* Ni2B (dinickel boride) (No. 140): SevenNet-0 (machine-learned potential) formation enthalpy -0.31 eV per atom [experimental value: formation enthalpy = -63.8 kJ/mol (tetragonal, 298 K)]
* TiTaC2 (R-3m), S substituting for C, 7.14% S: DFT (PBEsol) unit cell dimension a 3.128 Å, c lattice constant 15.29 Å, mean dopant–neighbour distance over the 6 closest atoms 2.380 Å, relative change in volume per atom 3.169 %